{"compound": "SeO₂", "space_group": "Cccm", "method": "r2SCAN+rVV10", "formation enthalpy [eV/atom]": -0.71, "experimental value": "SeO2 (P42/mbc): formation enthalpy = -230 kJ/mol (298 K)"}
{"compound": "Al₂AsP", "space_group": "P4̄m2", "method": "HSE06", "theoretical band gap [eV]": 1.91}
{"compound": "Na₃SbS₃", "space_group": "R3m", "method": "PBEsol", "ρ [g/cm^3]": 2.65}
{"compound": "KRh3PbS2", "space_group": "R-3m", "method": "r2SCAN", "formation enthalpy [eV/atom]": -0.45}
{"compound": "RhYGe", "space_group": "Pnma", "method": "r2SCAN", "transport spin polarisation Pt (negative for minority spin) [%]": 0.0}
{"compound": "α-TiY₂O₅", "method": "r2SCANh", "magnetic moment per atom [Bohr magnetons per atom]": 0.00}
{"compound": "LiYAs", "space_group": "P63/mmc", "method": "PBE", "magnetic moment per atom [Bohr magnetons per atom]": 0.00}
{"compound": "Be6Si3N8", "space_group": "P-4m2", "method": "PBE", "formation enthalpy [eV/atom]": -0.49}
{"compound": "MnSr₄O₅", "space_group": "R3̄m", "method": "r2SCAN+U", "maximum on-site magnetic moment [Bohr magnetons]": 4.37, "saturation magnetisation μ_0M_s [T]": 0.00, "ferromagnetic stabilization energy relative to the lowest competing magnetic order [meV per magnetic atom]": -41}
{"compound": "FeBr₃", "space_group": "P6₃/mcm", "method": "r2SCAN+rVV10", "ρ [g/cm^3]": 4.44, "atomization energy per atom [eV/atom]": 2.98, "experimental value": "FeBr3 (R-3): cohesive energy = 2.64 eV per atom (heats of formation); FeBr3 (phase not stated): density = 4.5 g/cm³ (298 K, hexagonal crystals)"}
{"compound": "CuCsF₆", "space_group": "P4₂/mcm", "method": "r2SCAN", "formation enthalpy [eV/atom]": -1.62}
{"compound": "Ag₃RbS₂", "space_group": "P3̄m1", "method": "r2SCAN", "ρ [g/cm^3]": 4.51, "decomposition energy (negative if stable) [meV/atom]": 3, "atomization energy per atom [eV/atom]": 3.04}